DFT results

According to r²SCAN+rVV10, the reaction C (adatom) + Ge (top layer) → C (top layer) + Ge (adatom) (an adatom's exchange into the top layer) on clean Si(001)-2×1, with its top layer of Ge (2.36 nm² cell) (remark: not checked against measurements) has an activation energy of 0.78 eV and a reverse reaction barrier of 2.12 eV.

According to r²SCAN+rVV10, the reaction O-H* + AlMe2(OiPr) → O-AlMe(OiPr)* + CH4 (first ligand exchange) on SiO2(101) surface (α-cristobalite) bearing 4.9 OH/nm² as single silanols (lateral cell area of 1.63 nm²) (remark: this method missed its lab check on barriers) has an activation barrier relative to the adsorbed state of 0.57 eV, a ΔE‡ measured from the infinitely separated reactants of -1.08 eV and a barrier for the back reaction of the adsorbed products of 2.29 eV.

According to ωB97M-V//r²SCAN+rVV10 with a CCSD(T) cluster correction, the etch step (*N)2(*NH)Si(NH2) + HF(g) → (*N)2(*NH)SiF + NH3(g) (HF replacing NH2) on β-Si3N4(0001) with 6.0 NH2 and 6.0 NH per nm² (1.50 nm² cell) (remark: r2SCAN+rVV10 missed its lab check on barriers) has an activation barrier relative to the adsorbed state of 0.95 eV, a relative energy of the transition state, with the separated reactants as zero of 0.32 eV and an E_TS − E_products(ads) of 1.60 eV.

At the HSE06-D3(BJ)//r²SCAN+rVV10 level, the reaction GeCl2(g) + Cl* → GeCl3* (insertion in a surface bond) at a surface Si atom on Si(110) surface covered with adsorbed chlorine (lateral cell area of 1.25 nm²) (remark: not checked against measurements; includes the strain of a crowded layer) shows an activation barrier relative to the adsorbed state of 2.06 eV, a ΔE‡ measured from the infinitely separated reactants of 1.56 eV, a reverse reaction barrier of 1.35 eV and an E_a,overall (largest energy increase from any state to a later one) of 2.06 eV.

According to optB88-vdW//r²SCAN+rVV10, the reaction Mo(MeCp)(CO)2(NO) → O* + C8H7MoNO2* (Mo(MeCp)(CO)2(NO) = dicarbonyl(methylcyclopentadienyl)(nitrosyl)molybdenum) on clean TiN(100) (slab cell with a surface area of 1.16 nm²) (remark: r2SCAN+rVV10 missed its lab check on barriers) has an activation energy from the adsorbed state of 0.47 eV and a transition-state level, with the zero of energy at the separated reactants of -2.12 eV.

According to r²SCAN+rVV10, the reaction Si (adatom) + Ge (top layer) → Si (top layer) + Ge (adatom) (an adatom's exchange into the top layer) on clean Ge(001)-(2×1) (lateral cell area of 2.56 nm²) (remark: not checked against measurements) has an activation energy of 0.72 eV and a reverse reaction barrier of 0.83 eV.

According to RPBE//r²SCAN+rVV10, the reaction SiH3(NiPr2) → SiH3* + NiPr2* (SiH3(NiPr2) = (diisopropylamino)silane) on clean (110) facet of W (slab cell with a surface area of 1.13 nm²) (remark: r2SCAN+rVV10 missed its lab check on barriers) has an activation energy from the adsorbed state of 1.33 eV and a transition-state level, with the zero of energy at the separated reactants of -0.71 eV.

According to rev-vdW-DF2//r²SCAN+rVV10, the reaction O-H* + (O)2MoF4* → (O)3MoF3* + HF (later ligand exchange; following O-H* + MoF6 → O-MoF5* + HF and then O-H* + O-MoF5* → (O)2MoF4* + HF; the grafted Mo is bonded to two O and one OH of the surface) on OH-terminated α-Al2O3(0001) with a bridging-OH coverage of 15.3 per nm² (lateral cell area of 1.37 nm²) (remark: r2SCAN+rVV10 missed its lab check on barriers) has an activation energy of 0.67 eV, a barrier for the back reaction of the adsorbed products of 0.43 eV and an energetic span δE, max(E_j − E_i) with state j after state i, desorption included of 0.86 eV.

According to RPBE//r²SCAN+rVV10, the reaction AsH3(g) → AsH2* + H* (dissociative adsorption) at the two atoms of one dimer (bare Si and bare Si) on clean Si(001)-2×1 with one Sb atom just underneath the site (lateral cell area of 2.36 nm²) (remark: r2SCAN+rVV10 missed its lab check on barriers; its electronic state is in doubt) has an activation barrier relative to the adsorbed state of 0.62 eV, a ΔE‡ measured from the infinitely separated reactants of 0.22 eV and a reverse reaction barrier of 1.84 eV.

At the ωB97M-V//r²SCAN+rVV10 level, the reaction CH3(g) + H* → CH4(g) (abstraction by a radical) at a surface C atom on 4H-SiC(000-1):H (lateral cell area of 0.98 nm²) (remark: r2SCAN+rVV10 missed its lab check on barriers) shows an activation barrier relative to the adsorbed state of 0.47 eV, a ΔE‡ measured from the infinitely separated reactants of 0.35 eV, a barrier for the back reaction of the adsorbed products of 0.71 eV and an energetic span δE, max(E_j − E_i) with state j after state i, desorption included of 0.47 eV.

At the rev-vdW-DF2//r²SCAN+rVV10 level, the etch step *TiF + *O + HF(g) + HF(g) → *TiF-F + *O-H + HF(g) (HF splitting its H-F bond over TiF and O, with a second HF as the proton's relay) on fluorinated rutile TiO2(110) (5.2 terminal F/nm², 5.2 bridging F/nm²) (A = 1.15 nm² per surface cell) (remark: not checked against measurements; sensitive to the slab's thickness; the surface is metastable, as it has a lower form) shows an activation barrier relative to the adsorbed state of 1.23 eV, a relative energy of the transition state, with the separated reactants as zero of 0.67 eV and an E_TS − E_products(ads) of 0.27 eV.

At the rev-vdW-DF2//r²SCAN+rVV10 level, the reaction SiMe3(NMe2) → SiMe3* + NMe2* (SiMe3(NMe2) = (dimethylamino)trimethylsilane) on clean TiC(100) (slab cell with a surface area of 1.21 nm²) (remark: r2SCAN+rVV10 missed its lab check on barriers) shows an activation energy from the adsorbed state of 1.39 eV and a transition-state level, with the zero of energy at the separated reactants of 0.44 eV.

According to r²SCAN+rVV10, the reaction O-H* + Ru(PhEt)(Et-chd) → O-Ru(PhEt)(Et-chd·H)* (Ru(PhEt)(Et-chd) = (1-ethyl-1,4-cyclohexadiene)(ethylbenzene)ruthenium) on a-WO3 with 4.1 OH/nm² (W native oxide model) (slab cell with a surface area of 1.46 nm²) (remark: this method missed its lab check on barriers; a higher saddle may lie on the way; a lower path may exist; an electron probably moves on adsorption; crowded by its periodic images; may be too low, as electrons probably enter the slab's coarsely sampled conduction band; one patch of a glass that a learned potential made; the adsorbed molecule is an ion) has an activation energy from the adsorbed state of 1.29 eV.

According to HSE06-D3(BJ)//r²SCAN+rVV10, the reaction O-H* + MoOF4 → O-MoF4(OH)* on amorphous Ta2O5 with 4.7 OH/nm² (slab cell with a surface area of 1.27 nm²) (remark: r2SCAN+rVV10 missed its lab check on barriers; a lower path may exist; a proton moves first, over the path's highest saddle; includes a surface proton's move; one patch of a glass that a learned potential made; other bonds change too; the slab has a lower form) has an activation energy from the adsorbed state of 0.48 eV.

According to ωB97M-V//r²SCAN+rVV10, the etch step *Ga + *OH + HF(g) → *Ga-F + H2O(g) (HF turning OH into H2O) on GaAs(110), with one OH on each top Ga and one H on each top As (1.35 nm² cell) (remark: not checked against measurements; the surface is metastable, as it has a lower form) has an activation barrier relative to the adsorbed state of 0.35 eV, a relative energy of the transition state, with the separated reactants as zero of -0.45 eV, an E_TS − E_products(ads) of 0.43 eV and a highest overall barrier between any state and a later state, with the desorption step counted of 0.50 eV.

At the r²SCAN+rVV10 level, the reaction Be (adatom) + In (top layer) → Be (top layer) + In (adatom) (an adatom's exchange into the top layer) on clean InAs (110) facet (lateral cell area of 1.57 nm²) (remark: not checked against measurements) shows an activation energy of 0.30 eV and a reverse reaction barrier of 1.71 eV.